Computed values

Q: What does LAK on r2SCAN geometries give for an O atom (bonded to 1 In, 1 Ga and 1 Zn; 2.72 Å from the defect) at an O vacancy holding one H (charge -1; as H on metal; the missing O was bonded to 1 In, 2 Ga and 1 Zn; nearest metals Ga at 1.8 Å, Ga at 2.1 Å, In at 2.3 Å, Zn at 2.4 Å and In at 3.7 Å) in amorphous InGaZnO4 (remark: such values missed their lab check; a learned potential made the glass; metals trap two of the electrons, and in HSE06 such forms are almost never as stable as charge +1)?
A: The ¹⁷O C_Q is 3.60 MHz.